First-principles data

- CoBaF6 [R-3m]: r2SCAN+U density 4.75 g/cm³, energy above competing phases -88 meV/atom
- Ra2CsCl5 [I4/mcm]: r2SCAN+rVV10 density 4.69 g/cm³, energy above competing phases 53 meV/atom, cohesive energy 4.10 eV/atom
- Fe2Li3O5 [C2/m]: r2SCAN+U density 4.02 g/cm³
- VFeTl2F6 [Immm]: r2SCAN+U density 7.12 g/cm³, energy above competing phases 13 meV/atom